| Formula | Symmetry | Theory | ρ [g/cm^3] | Signed distance to the hull of all other phases (positive above) [meV atom⁻¹] | Atomisation energy per atom [eV atom⁻¹] |
|---|---|---|---|---|---|
| Mg₂Pt₃O₈ | R3̄m, #166 | DFT-r2SCAN | 8.29 | 27 | 4.67 |